KTh$_{2}$Se$_{6}$ [Immm] was studied in PBEsol, at 300 K with vibrations, where its V(300 K) from PBEsol including phonons equals 28.48 Å^3/atom.